| formula | symmetry | system | method | result |
|---|---|---|---|---|
| C14 Os2Tb(10-12) slab | - | - | BEEF-vdW, on RPBE's structures | ΔE_ads of O* (DFT, BEEF-vdW) -1.72 eV; ΔE_ads of N* (DFT, BEEF-vdW) -1.74 eV; ΔE_N* − ΔE_O* from BEEF-vdW -0.01 eV |
| alpha-AgMgSb | - | - | r2SCAN+rVV10 | formation energy -0.25 eV/atom |
| Gd5Pd2Sb | I4/mcm | (001) surface | DFT (r2SCAN) | electron work function 3.65 eV |
| Co2PS3 | P21 | - | DFT (r2SCAN) | net spin moment 0.17 Bohr magnetons per atom |
| rocksalt CaTe | Fm-3m | - | hybrid DFT (HSE06) | net spin moment 0.00 Bohr magnetons per atom |
| hexagonal Hg2Pd3Ba | P6/mmm | - | DFT (r2SCAN) | average volume per atom 21.8 Å³ per atom |
| monoclinic HgCu2SiTe2Se2 | C2 | S_i | the study of a defect (r2SCAN+rVV10, against HSE06's band edges) | defect formation energy E_f (E_F at midgap, most favorable chemical potentials) 2.08 eV; interstitial formation energy at mid-gap (elemental reference) 1.08 eV |
| tetragonal Ni4HfAs2 | P4_2/mnm | - | DFT (r2SCAN) | mass density 10.26 g/cc; energy above the convex hull of competing phases 12 meV/atom; E_coh per atom 4.89 eV/atom; Fermi-level density of states 0.77 per eV per atom |